First-principles data

1. ZrRuTe (space group F$\bar{4}$3m): DFT-r2SCAN Zr 4d orbital occupancy per atom 3.0, occupied Zr 4d band center relative to the valence band maximum -1.95 eV, Ru 4d orbital occupancy per atom 7.6, occupied Ru 4d band center relative to the valence band maximum -1.84 eV, Te 5s orbital occupancy per atom 1.6, occupied Te 5s band center relative to the valence band maximum -12.43 eV